DFT results

NaAgSnS3 in Cc, gap: G0W0, wavelength: 193, period: 100, width: 30, height: 150 by r2SCAN with the gap of G0W0 from r2SCAN, with independent particles -> index of refraction of the film at 193 nm 2.29, film k at 193 nm 1.13
Ca3Ag4I10 in P-1, gap: HSE06, wavelength: 193, period: 100, width: 30, height: 150 by r2SCAN with the gap of HSE06, with independent particles -> index of refraction of the film at 193 nm 2.28, film k at 193 nm 1.03
NdThSbS in R3m, gap: HSE06, wavelength: 193, period: 100, width: 30, height: 150 by r2SCAN, with independent particles -> index of refraction of the film at 193 nm 2.02, film k at 193 nm 1.97
PbHfO3 in R-3, gap: G0W0, wavelength: 193, period: 100, width: 30, height: 150 by r2SCAN with the gap of G0W0 from r2SCAN, with independent particles -> index of refraction of the film at 193 nm 2.72, film k at 193 nm 1.01